DFT (r2SCAN) predicts that amorphous 88.4SiO2·5.3Al2O3·6.3MgO (remark: a learned potential made the glass) has a static dielectric constant ε_0 of 4.15. DFT (r2SCAN) predicts that amorphous 37In2O3·39.7SnO2·23.3ZrO2 (remark: a learned potential made the glass) has a static dielectric constant ε_0 of 15.7. r²SCAN with HSE06's shift predicts that amorphous As38Te15Se47 (remark: a learned potential made the glass) has a n(1550 nm) of 3.092. r²SCAN+rVV10 gives amorphous (HfO2)0.8(TiO2)0.2 (remark: a learned potential made the glass) a mass density of 8.432 g cm⁻³, an elastic modulus of 139 GPa, a mean cationic coordination number ⟨CN⟩ of 6.22, a mean bond length of 2.072 Å and a formation energy per atom of -3.64 eV atom⁻¹. r²SCAN with HSE06's shift predicts that amorphous Ge24As39Te19Se18 (remark: a learned potential made the glass) has a n(1550 nm) of 3.870. r²SCAN+rVV10 predicts that amorphous (Nb2O5)0.61(Ta2O5)0.39 (remark: a learned potential made the glass) has a mean cationic coordination number ⟨CN⟩ of 5.46, a mean bond length of 1.948 Å and a formation energy per atom of -2.90 eV atom⁻¹. r²SCAN with HSE06's shift predicts that amorphous Sn6Ge20Te74 (remark: a learned potential made the glass; this method failed a lab check: Tauc gap, between like materials) has a calculated optical gap E_opt from Tauc extrapolation of 0.570 eV. r²SCAN with HSE06's shift predicts that amorphous 29.9Al2O3·27.3HfO2·23.4TiO2·19.5ZrO2 (remark: a learned potential made the glass) has a calculated optical gap E_opt from Tauc extrapolation of 4.57 eV and a n(633 nm) of 1.962. r²SCAN with HSE06's shift predicts that amorphous Al0.57Hf0.22La0.21O1.112N0.332 (remark: a learned potential made the glass) has a calculated optical gap E_opt from Tauc extrapolation of 4.43 eV and a n(633 nm) of 1.987. r²SCAN+rVV10 gives amorphous (Ga2O3)0.301(SnO2)0.496(In2O3)0.203 (remark: a learned potential made the glass) a mass density of 6.197 g cm⁻³, an elastic modulus of 125 GPa, a mean cationic coordination number ⟨CN⟩ of 5.37, a mean bond length of 2.033 Å and a formation energy per atom of -1.86 eV atom⁻¹. r²SCAN with HSE06's shift predicts that amorphous Ta66Zn17Zr17 oxide (remark: a learned potential made the glass) has a calculated optical gap E_opt from Tauc extrapolation of 4.69 eV and a n(633 nm) of 2.126. DFT (r2SCAN) predicts that amorphous 42.7ZrO2·29.2SiO2·24HfO2·4.2Y2O3 (remark: a learned potential made the glass) has a static dielectric constant ε_0 of 14.7.